Simulation summary

step WBr₅* + H* -> WBr₄* + HBr* on Si-terminated tetragonal WSi₂(112) at 7.2 H per nm² precoverage, A = 1.24 nm² | optB88-vdW//rev-vdW-DF2 (remark: the same calculation in rev-vdW-DF2 missed its lab check on clean surfaces' barriers; the layer rearranges into a higher form than its reference, and a lower one may exist; the barrier may be too high, as the path starts above the reactants' lowest state) | activation barrier from the separately adsorbed reactants: 2.09 eV
isolated slab with 6 metal-atom layers built from bulk ferroelectric Pca21 ZrO₂ in the (010) orientation, polar axis along c, 2 × 1 lateral supercell, bare slab, 1 Ti_Zr substitutionals per 54 Å² cell, dopants in the second cation layer | PBEsol on r²SCAN+rVV10 geometries (remark: not checked against measurements) | solution energy (taking up rutile TiO2 and giving off monoclinic ZrO2): -0.292 eV per Ti | change on doping in the vacuum-level step (face near the dopants minus far face): -0.17 eV